Computed values

Q: What does r²SCAN+rVV10 shifted to the HSE06 gap give for C₁₀H₁₀Br₂O₆ (space group Cc, No. 9)?
A: The refractive index at 589 nm (at 4° from c) is 1.67, the refractive index at 589 nm (nearly perpendicular to the bc plane) is 1.74 and the refractive index at 589 nm (along b) is 1.89.

Q: What does DFT (r2SCAN) give for Rh₅YSi₂ (space group Immm, No. 71)?
A: The electrons per atom (filled shells, Y 4d) is 1.9, the band centre from the Fermi level (filled shells, Y 4d) is -2.53 eV, the electrons per atom (filled shells, Rh 4d) is 8.4, the band centre from the Fermi level (filled shells, Rh 4d) is -2.68 eV, the electrons per atom (filled shells, Si 3p) is 2.6 and the band centre from the Fermi level (filled shells, Si 3p) is -4.27 eV.

Task: estimate the r²SCAN+rVV10 result for K2ZrTeS2 (space group Cmcm).
Answer: quadrupole coupling size (Zr) 35.6 MHz, highest NQR line (Zr) 10.5 MHz, field gradient Vzz (Te) -1.93 ×10²¹ V/m², field gradient's asymmetry (Te) 0.27, field gradient Vzz (S) 0.60 ×10²¹ V/m² and field gradient's asymmetry (S) 0.22

Task: estimate the DFT (r2SCAN) result for HgTm (space group Pm3̄m, No. 221).
Answer: mean Bader charge (Tm) 1.58 e and mean Bader charge (Hg) -1.58 e

Q: What does r²SCAN+rVV10 give for Cu(O2)F3 (space group P2/m)?
A: The shear modulus is 22.5 GPa, the Young's modulus is 56.6 GPa, the Poisson ratio is 0.25, the density is 3.51 g/cm³, the hydrostatic bulk modulus is 25.0 GPa and the universal anisotropy index is 6.5.

Q: What does DFT (r2SCAN) give for Cu₂Pt₉Mo (space group P4/mmm, No. 123)?
A: The volume is 14.7 Å³ per atom.

Q: What does DFT (r2SCAN) give for Sr2YIrO6 (space group P21/c)?
A: The log moment slope with log volume is 0.07 and the hydrostatic bulk modulus is 152 GPa.

Task: estimate the r²SCAN+rVV10 result for the 121Sb Mössbauer effect in BiHgSb (space group I4mm, No. 107).
Answer: isomer shift against InSb (Sb) -3.04 mm/s, quadrupole coupling (Sb) 3.32 mm/s, field gradient Vzz (Sb) -7.58 ×10²¹ V/m² and field gradient's asymmetry (Sb) 0.00

Task: estimate the DFT (r2SCAN) result for Ga₃Zn₄Sr (space group P4/mmm, No. 123).
Answer: elastic constant (C11) 116 GPa, elastic constant (C12) 23.4 GPa, elastic constant (C13) 46.3 GPa, elastic constant (C33) 112 GPa, elastic constant (C44) 25.1 GPa and elastic constant (C66) 23.5 GPa

Task: estimate the DFT (r2SCAN) result for SnAg₅Ba₆ (space group Immm, No. 71).
Answer: states at the Fermi level per eV per atom of its element (Ba 5d) 0.98, states at the Fermi level per eV per atom of its element (Ag 4d) 0.029, states at the Fermi level per eV per atom of its element (Sn 5s) 0.026 and states at the Fermi level per eV per atom of its element (Sn 5p) 0.48

Task: estimate the r²SCAN + spin-orbit coupling result for Pb₅S₂I₆ (space group C2/m, No. 12).
Answer: valence spin splitting 0.00 meV, valence spin splitting coefficient α 0.00 eV Å, conduction spin splitting 0.00 meV and conduction spin splitting coefficient α 0.00 eV Å

Task: estimate the DFT (r2SCAN) result for UBeBaS₄ (space group P2₁/m, No. 11).
Answer: formation energy -1.84 eV per atom